According to PBEsol ΔSCF on r²SCAN+rVV10 geometries, a C atom (in C4H10OSi; bonded to 3 H and O) of the adsorbed product of the step O-H* + O-Si(nPr)(OMe)2* → (O)2Si(nPr)(OMe)* + MeOH (earlier: Si(nPr)(OMe)3 binds at O-H and loses OMe as MeOH) on amorphous SiO2 with 4.1 OH per nm² (coverage 0.69 per nm²) (remark: not checked against measurements; one small patch, and a learned potential made the glass; the surface is metastable, as it has a lower form; the product may have lower forms) has a core-level C 1s binding-energy shift (relative to C bonded to 3 H and O in gaseous Si(nPr)(OMe)3, a mean over 3 such atoms) of 0.28 eV. According to PBEsol ΔSCF on r²SCAN+rVV10 geometries, a C atom (bonded to H, C and Co, and to Si of the surface) of intact adsorbed dicobalt hexacarbonyl tert-butylacetylene on pristine (010) facet of Pnma NiSi (smallest lattice constant b) (coverage 0.44 × 10¹⁴ cm⁻²) (remark: not checked against measurements; the thin slab distorts; the surface is metastable, as it has a lower form; partly dissociated, with a bond stretched by over 18%; a bond of the surface opens) has a core-level C 1s binding-energy shift (relative to C bonded to H, C and 2 Co in gaseous CCTBA, after adding the adsorbate-free surface's work function) of -2.52 eV. At the r²SCAN ΔSCF on r²SCAN+rVV10 geometries level, a C atom (in C6H18N3Si; bonded to 3 H and N; one of 6 alike) of reacted SiH(NMe2)3 (split into C6H18N3Si (on Co and Si) and H (on Co)) on bare CoSi2(111), ending in a Si-Co-Si trilayer (coverage 0.91 per nm²) (remark: not checked against measurements; other products may be lower) shows an E_B(C 1s) + Φ(adsorbate-free surface) − E_B(C 1s, C bonded to 3 H and N in gas-phase SiH(NMe2)3) of 0.08 eV. According to PBEsol ΔSCF on r²SCAN+rVV10 geometries, a C atom (bonded to 3 H and N; one of 3 alike) of intact adsorbed AlH3(NMe3) on Ru(0001), with a full layer of H in fcc hollows (coverage 0.99 per nm²) (remark: not checked against measurements; the hole is probably overscreened in this small cell; a charge-transfer final state, so the main line may lie higher) has a core-level C 1s binding-energy shift (relative to C bonded to 3 H and N in gaseous AlH3(NMe3), after adding the adsorbate-free surface's work function) of -0.13 eV. At the PBEsol ΔSCF on r²SCAN+rVV10 geometries level, a C atom (in C6H15O3Si; bonded to 2 H, O and C; C-O 1.49 Å, C-C 1.50 Å) of reacted Si(OEt)4 (split into C6H15O3Si (on Hf and O) and C2H5O (on Hf)) on bare (001) surface of monoclinic HfO2 (coverage 0.95 × 10¹⁴ cm⁻²) (remark: not checked against measurements; the surface is metastable, as it has a lower form; other products may be lower) shows a C 1s binding energy shift relative to the C bonded to 2 H, O and C in Si(OEt)4 vapor of 0.83 eV. According to r²SCAN ΔSCF on r²SCAN+rVV10 geometries, a C atom (in C2H5; bonded to 3 H and C; one of 2 alike) of the adsorbed product of the step ZnEt* → Zn* + Et* (earlier: ZnEt2 dissociates at its bond to Et) on clean Rh(111) surface (coverage 1.01 × 10¹⁴ cm⁻²) (remark: not checked against measurements; the product may have lower forms) has a ΔBE (C 1s, adsorbate-free surface WF added) vs. C bonded to 3 H and C in DEZn gas of -1.36 eV, an initial-state part of the C 1s shift (relative to C bonded to 3 H and C in gaseous ZnEt2, after adding the adsorbate-free surface's work function) of 1.13 eV and a final-state (screening) part of the C 1s shift (relative to C bonded to 3 H and C in gaseous ZnEt2, after adding the adsorbate-free surface's work function) of -2.49 eV. According to RPBE ΔSCF on r²SCAN+rVV10 geometries, a C atom (in C6H18HfN3; bonded to 3 H and N; one of 6 alike) of the adsorbed product of the step N-H* + Hf(NMe2)4 → N-Hf(NMe2)3* + HNMe2 on (111) face of TiN with NH filling all positions of the missing next nitrogen layer (coverage 1.08 × 10¹⁴ cm⁻²) (remark: not checked against measurements; an idealized termination; the product may have lower forms; the hole is probably overscreened in this small cell) has a core-level C 1s binding-energy shift (relative to C bonded to 3 H and N in gaseous Hf(NMe2)4, a mean over 8 such atoms, after adding the adsorbate-free surface's work function) of -2.66 eV. At the HSE06 ΔSCF on r²SCAN+rVV10 geometries level, a C atom (in C5HF6O2; bonded to H and 2 C) of reacted hexafluoroacetylacetone (enol) (split into C5HF6O2 (on Ga and N) and H (on N)) on clean GaN(10-10) surface (coverage 1.01 × 10¹⁴ cm⁻²) (remark: not checked against measurements; other products may be lower) shows a C 1s XPS chemical shift with respect to gaseous hfacH (C bonded to H and 2 C) of -2.42 eV. At the PBEsol ΔSCF on HSE06 geometries level, a C atom (bonded to 1 H at 1.09 Å and 3 Si at 1.85 to 1.86 Å; bonded to the added H; 3.9 Å into the 4H-SiC from the interface at the Si face (0001) of 4H-SiC) at a Si vacancy with added 2 H (charge -2; 3.4 Å into the 4H-SiC from the interface at the Si face (0001) of 4H-SiC) in a stack of SiO2/4H-SiC (polar faces) (remark: atoms' shifts narrowly missed their lab check; one small model of the interface) shows a ΔBE(C 1s) vs. the interior average of defect-free 4H-SiC of -0.99 eV, an initial-state contribution to the C 1s core-level shift relative to the mean line position inside defect-free 4H-SiC of -1.28 eV and a final-state term of ΔBE(C 1s) vs. avg. BE inside defect-free 4H-SiC of 0.29 eV. According to PBEsol ΔSCF on r²SCAN+rVV10 geometries, a C atom (bonded to 3 H and C; one of 2 alike) of intact adsorbed acetylacetone (enol) on adsorbate-free Ge(100) with buckled Ge-Ge dimers in a p(2×2) arrangement (coverage 0.78 × 10¹⁴ cm⁻²) (remark: not checked against measurements) has a C 1s binding energy shift referenced to gas-phase 2,4-pentanedione (C bonded to 3 H and C), mean over 2 such atoms of -1.56 eV. At the r²SCAN ΔSCF on r²SCAN+rVV10 geometries level, a C atom (in C5MoO5; bonded to O and Mo, and to 2 Co of the surface) of the adsorbed product of the step Mo(CO)6 → Mo(CO)5* + CO* on clean Co(0001) surface (coverage 1.19 × 10¹⁴ cm⁻²) (remark: not checked against measurements; the product may have lower forms) shows a C 1s core-level shift (work function of the adsorbate-free surface added) with respect to C bound to O and Mo in gaseous molybdenum hexacarbonyl of -2.88 eV, an initial-state part of the C 1s shift (relative to C bonded to O and Mo in gaseous hexacarbonylmolybdenum, after adding the adsorbate-free surface's work function) of 0.25 eV and a final-state (screening) part of the C 1s shift (relative to C bonded to O and Mo in gaseous hexacarbonylmolybdenum, after adding the adsorbate-free surface's work function) of -3.13 eV. At the r²SCAN ΔSCF level, N on C's site next to Ti on Si's site in 4H-SiC (P63mc) (4H polytype, charge +1, on the C site with 4 Si at 1.88 to 1.90 Å and the Si site with 4 C at 1.88 to 1.89 Å, atom: C with 3 Si at 1.87 to 1.88 Å and 1 Ti at 1.98 Å, 2.0 Å from the defect) (remark: such values missed their lab check) shows a C 1s BE shift referenced to the same crystallographic site in the pristine host of 0.02 eV, a C 1s core-level binding energy shift relative to the average over C sites in the perfect crystal of 0.00 eV, an initial-state component of the carbon 1s XPS chemical shift, referenced to the same crystallographic site in the defect-free host of 0.20 eV and a ΔE_B(C 1s) due to final-state effects (vs. the same site in the pristine host) of -0.18 eV. At the HSE06 ΔSCF on r²SCAN+rVV10 geometries level, a C atom (bonded to 2 H, C and Ga, and to Al of the surface) of intact adsorbed GaEt3 on amorphous Al2O3 with 7.2 F atoms/nm² (coverage 0.90 × 10¹⁴ cm⁻²) (remark: not checked against measurements; one small patch, and a learned potential made the glass; the surface is metastable, as it has a lower form; a bond of the surface opens) shows a C 1s CLS relative to C bonded to 2 H, C and Ga in gas-phase TEGa of 1.20 eV. At the HSE06 ΔSCF on r²SCAN+rVV10 geometries level, a C atom (in C2H5Zn; bonded to 3 H and C) of reacted ZnEt2 (split into C2H5ClZn (with Cl from the slab, on Cl) and C2H5 (on Ge)) on Cl/Si0.5Ge0.5(100)-(2×1) with two Cl per dimer, one on each atom (coverage 0.82 × 10¹⁴ cm⁻²) (remark: not checked against measurements; one random arrangement of the alloy; other products may be lower) shows a shift in C 1s core-electron binding energy from that of C bonded to 3 H and C in gas-phase ZnEt2 of -0.45 eV. At the r²SCAN ΔSCF on r²SCAN+rVV10 geometries level, a C atom (bonded to 3 H and C) of intact adsorbed (1,3-cyclohexadiene)(methylcyclopentadienyl)iridium on Ir(111), with a quarter layer of O in fcc hollows (2×2) (coverage 0.98 per nm²) (remark: not checked against measurements; partly dissociated, with a bond stretched by over 18%; a bond of the surface opens) shows a core-level C 1s binding-energy shift (relative to C bonded to 3 H and C in gaseous Ir(MeCp)(chd), after adding the adsorbate-free surface's work function) of -0.63 eV, an initial-state part of the C 1s shift (relative to C bonded to 3 H and C in gaseous Ir(MeCp)(chd), after adding the adsorbate-free surface's work function) of 1.15 eV and a final-state (screening) part of the C 1s shift (relative to C bonded to 3 H and C in gaseous Ir(MeCp)(chd), after adding the adsorbate-free surface's work function) of -1.78 eV. According to PBEsol ΔSCF on r²SCAN+rVV10 geometries, a C atom (bonded to H and 2 C, and to 2 W of the surface) of intact adsorbed ZrCp(NMe2)3 on clean W(110) surface (coverage 0.88 × 10¹⁴ cm⁻²) (remark: not checked against measurements; partly dissociated, with a bond stretched by over 18%) has a core-level C 1s binding-energy shift (relative to C bonded to H, 2 C and Zr in gaseous ZrCp(NMe2)3, after adding the adsorbate-free surface's work function) of -0.22 eV.